## Mn4Pd5 in I4/mmm
PET-OMat-S (machine-learned potential) results
remark: not the ground state
shear modulus (Hill average): 46.01 GPa
Young's modulus (Hill average): 121.7 GPa
elastic constant C11: 164.3 GPa
elastic constant C12: 74.26 GPa
elastic constant C13: 101.7 GPa
elastic constant C33: 146.5 GPa

## strontium molybdate in I41/amd, tetragonal
DFT-r2SCAN results
shear modulus (Hill average): 23.22 GPa
Young's modulus (Hill average): 62.52 GPa
elastic constant C11: 130.9 GPa
elastic constant C12: 23.67 GPa
elastic constant C13: 38.34 GPa
expt.: SrMoO4 (I41/a): shear modulus 36.37 GPa (298 K, Hill average from single-crystal elastic constants, ultrasonic pulse), Young's modulus 87 GPa

## Cr2GaN in R3m
MACE-MPA-0 (machine-learned potential) results
shear modulus (Hill average): 73.68 GPa
Young's modulus (Hill average): 191.4 GPa
energy relative to the P63/mmc structure: 2.19 meV/atom
Poisson's ratio (Hill average): 0.299
longitudinal speed of sound in a polycrystal: 6.002 km/s
transverse speed of sound in a polycrystal: 3.213 km/s

## SrY2Cl8 in P4/mmm
DFT-PBEsol results
shear modulus (Hill average): 17.42 GPa
Young's modulus (Hill average): 45.50 GPa
elastic constant C11: 104.2 GPa
elastic constant C12: 19.85 GPa
elastic constant C13: 14.77 GPa

## ZnCu2Sc in Fm-3m, cubic
PET-MAD-S 1.6 (machine-learned potential) results
shear modulus (Hill average): 31.83 GPa
Young's modulus (Hill average): 86.09 GPa
elastic constant C11: 117.1 GPa
elastic constant C12: 87.02 GPa
elastic constant C44: 52.34 GPa
Poisson's ratio (Hill average): 0.352

## In2C3N6 in C2/m
DFT-r2SCAN results
shear modulus (Hill average): 35.28 GPa
Young's modulus (Hill average): 94.90 GPa
Poisson's ratio (Hill average): 0.345
longitudinal speed of sound in a polycrystal: 5.727 km/s
transverse speed of sound in a polycrystal: 2.785 km/s

## SnRb2Br2I2 in I4/mmm, tetragonal
PET-OMAD-S (machine-learned potential) results
shear modulus (Hill average): 4.99 GPa
Young's modulus (Hill average): 13.31 GPa
elastic constant C11: 36.16 GPa
elastic constant C12: 4.53 GPa
elastic constant C13: 4.54 GPa
elastic constant C33: 23.50 GPa

## Sn2InLu in P4/nmm, tetragonal
PET-OMAD-S (machine-learned potential) results
shear modulus (Hill average): 19.00 GPa
Young's modulus (Hill average): 52.02 GPa
elastic constant C11: 88.42 GPa
elastic constant C12: 71.25 GPa
elastic constant C13: 42.80 GPa
elastic constant C33: 104.8 GPa

## AlCr2YO6 in R3, rhombohedral
DFT-r2SCAN results
shear modulus (Hill average): 99.25 GPa
Young's modulus (Hill average): 256.6 GPa
elastic constant C11: 357.5 GPa
elastic constant C12: 171.2 GPa
elastic constant C13: 134.0 GPa
elastic constant C33: 286.0 GPa

## silicon dioxide in P-3m1, trigonal
PET-OMat-S+D3(BJ) (machine-learned potential) results
shear modulus (Hill average): 64.87 GPa
Young's modulus (Hill average): 162.9 GPa
elastic constant C11: 517.4 GPa
elastic constant C12: 119.9 GPa
elastic constant C13: 2.79 GPa
elastic constant C33: 87.37 GPa
expt.: SiO2 (amorphous): Young's modulus 70 GPa (bulk); SiO2 (amorphous, fused quartz): shear modulus 31.2 GPa (298 K)

## Ga5N2PAs2 in Imm2, orthorhombic
PET-MAD-S 1.6 (machine-learned potential) results
shear modulus (Hill average): 57.55 GPa
Young's modulus (Hill average): 143.8 GPa
Poisson's ratio (Hill average): 0.250
Vickers hardness (empirical estimate): 8.690 GPa
longitudinal speed of sound in a polycrystal: 5.646 km/s
transverse speed of sound in a polycrystal: 3.261 km/s

## Ag2Pt3Ti in Cmmm, orthorhombic
EAM (force field) results
remark: doubtful: it relaxed to a cell whose proportions differ from the given one's by over 8%
shear modulus (Hill average): 48.49 GPa
Young's modulus (Hill average): 134.0 GPa
Poisson's ratio (Hill average): 0.382
longitudinal speed of sound in a polycrystal: 4.099 km/s
transverse speed of sound in a polycrystal: 1.794 km/s
elastic Debye temperature: 241.4 K

## CuTlSe in P63/mmc, hexagonal
PET-MAD-S 1.6 (machine-learned potential) results
shear modulus (Hill average): 19.05 GPa
Young's modulus (Hill average): 50.27 GPa
elastic constant C11: 93.10 GPa
elastic constant C12: 51.64 GPa
elastic constant C13: 23.75 GPa
elastic constant C33: 57.76 GPa

## SrBaNaO6At in F-43m, cubic
PET-MAD-S 1.6 (machine-learned potential) results
shear modulus (Hill average): 53.81 GPa
Young's modulus (Hill average): 133.3 GPa
elastic constant C11: 178.1 GPa
elastic constant C12: 38.76 GPa
elastic constant C44: 45.22 GPa
Poisson's ratio (Hill average): 0.239

## BiAgSeTe in R-3m
MACE-MPA-0+D3(BJ) (machine-learned potential) results
shear modulus (Hill average): 11.33 GPa
Young's modulus (Hill average): 30.81 GPa
elastic constant C11: 55.26 GPa
elastic constant C12: 36.52 GPa
elastic constant C13: 25.54 GPa
elastic constant C33: 46.61 GPa

## Al2InSb3 in Imm2, orthorhombic
SevenNet-0+D3(BJ) (machine-learned potential) results
shear modulus (Hill average): 14.47 GPa
Young's modulus (Hill average): 39.61 GPa
Poisson's ratio (Hill average): 0.368
Vickers hardness (empirical estimate): 2.186 GPa
longitudinal speed of sound in a polycrystal: 3.819 km/s
transverse speed of sound in a polycrystal: 1.743 km/s